Computed values

| Compound | Functional | Remark | Result |
|---|---|---|---|
| ZnTe, doped with 10^20.15 cm⁻³ P, grown at 830 °C with anion share 0.67 and 10^−1 bar of hydrogen, annealed at 450 °C | VASP (PBEsol) | - | log10 of the holes per cm³ 20.15; log10 of the solubility per cm³ 19.77; supersaturation 0.189 eV |
| 4H-SiC, doped with 10^19.55 cm⁻³ Al, grown at 1700 °C with anion share 1 | VASP (PBEsol with hybrid band edges) | - | log10 of the holes per cm³ 17.11; acceptor level 0.354 eV; log10 of the compensating charge per cm³ 16.71; supersaturation -0.0596 eV |
| niobium-doped WS2 with a dopant concentration of 10^20.7 cm⁻³, annealed at 600 °C after growth at 1100 °C, an anion share of 1 and a hydrogen partial pressure of 10^−4 bar | HSE06 defect energies with mass action | hydrogen from H2 or its compound with the anion, whichever gives it the lower chemical potential | log10 of the holes per cm³ 20.70; supersaturation 0.143 eV |
| GaAs, doped with 10^19.6 cm⁻³ Be, grown at 900 °C with anion share 1 and 10^−1 bar of hydrogen, annealed at 725 °C | VASP (PBEsol) | - | log10 of the holes per cm³ 19.60; log10 of the solubility per cm³ 20.65; supersaturation -0.578 eV |